First-principles data

| formula | space group | system | theory | remark | result |
|---|---|---|---|---|---|
| strontium tantalum oxide SrTa2O6 | - | film with its surfaces parallel to the (010) planes, film thickness ~8 Å, plane indexed on the ordered lattice, V replacing the outermost Ta atoms | HSE06 | - | calculated minimum direct band gap 4.111 eV |
| ScNiGa5 | P4/mmm | neutral Ga-on-Ni antisite, 28-atom cell | PBEsol | - | electronic density of states near the Fermi level (within about 0.4 eV) 0.366 states/eV per atom |
| intermetallic CoNi4Al5 | #12 | - | PBEsol | - | volume 11.6 Å³ per atom |
| calcium magnesium oxide Ca2MgO3 | #164 | point defect Cu_Mg, 1/4 substitution | r²SCAN | - | calculated largest gap near EF 3.161 eV; calculated electronic gap between occupied and empty levels 0.000 eV |
| gallium telluride Ga2Te5 | #87 | (101) slab, film thickness 10.3 Å | PBEsol | - | conduction band minimum below the vacuum level 4.21 eV |
| intermetallic Ti2Pt3 | #63 | (010) slab, film thickness 9.5 Å | vdW-DF3-opt2 | - | E_vac − EF 4.84 eV |
| barium cobalt nitride BaCo2N2 | #140 | point defect O_N, 1/12 substitution | PBEsol | - | electronic density of states near the Fermi level (within about 0.4 eV) 0.353 states/eV per atom |
| zinc indium tin antimonide ZnIn2SnSb4 | #121 | - | PET-MAD-S 1.6 (machine-learned potential) | - | lowest optical phonon frequency at Γ (imaginary shown as negative) 48.96 cm⁻¹ |
| Cu2HfSSe2 | C2/m | - | r²SCAN+D3(BJ) | doubtful: it includes the strain energy of another functional's geometry | ΔHf -0.91 eV per atom |
| rubidium chromium chloride Rb2CrCl4 | #139 | (100) slab, film thickness 7.4 Å | HSE06 | - | conduction band minimum below the vacuum level 2.66 eV |
| zinc tin oxide ZnSnO3 | #160 | two-dimensional (2D) nanosheet, 3L | rev-vdW-DF2 | doubtful | E_vac − EF 5.58 eV |
| mercury zinc telluride Hg4Zn3Te7 | #8 | neutral point defect V_Te (site 2 of 7), periodic cell with 42 atoms | HISS | - | calculated largest gap near EF 0.735 eV; calculated electronic gap between occupied and empty levels 0.735 eV |
| nickel zirconium germanide Ni2ZrGe2 | #129 | - | PBEsol | - | electronic density of states near the Fermi level (within about 0.2 eV) 0.511 states/eV per atom; modulus of rigidity (Hill average) 51.91 GPa; aggregate Young's modulus Y (VRH) 140.9 GPa; elastic stiffness constant C11 222.1 GPa; elastic stiffness constant C12 115.0 GPa; elastic stiffness constant C13 151.2 GPa |
| ordered Mg0.5Zn0.25Hg0.25Se | #8 | - | MACE-MPA-0 (machine-learned potential) | - | modulus of rigidity (Hill average) 17.37 GPa; aggregate Young's modulus Y (VRH) 46.26 GPa; Γ-point frequency of the computational cell's topmost phonon branch 269.4 cm⁻¹; energy of mixing ΔE_mix (reference states: MgHgSe2 and MgZnSe2, both in space group Cm) 7.214 meV atom⁻¹; Poisson's ratio (Hill) 0.331; longitudinal sound speed in the polycrystalline material 3.783 km s⁻¹ |
| ordered In0.5Ga0.5P | #8 | - | r²SCAN | - | volume 22.9 Å³ per atom |
| Pd2Ag5 | P-1 | neutral Ag vacancy (next to 6 Ag and 6 Pd), 28-atom cell | r²SCAN+SOC | - | electronic density of states near the Fermi level (within about 0.4 eV) 0.276 states/eV per atom |